Simulation summary

Q: What does r²SCAN give for Cs1 Li1 Se2 Zn1 (space group I-4m2, No. 119)?
A: The mean atomic volume is 26.0 Å³ per atom.

Task: estimate the MACE-MPA-0 (machine-learned potential) result for Cu3 Pt2 (space group C2/m, No. 12).
Answer: lowest q = 0 optical phonon frequency ν_opt (minus sign if imaginary) 90.71 cm^-1

Task: estimate the HSE06 result for Ge2SSe3 (space group C2).
Answer: calculated smallest direct gap 3.013 eV

Q: What does PBEsol+DMFT give for Fe1 O1 Zr3 (space group Pm-3m, No. 221) (remark: not the ground state)?
A: The highest long-lived on-site d-electron moment in the paramagnetic (PM) phase is 2.338 μ_B and the instantaneous d-shell moment (maximum over sites) is 2.650 μ_B.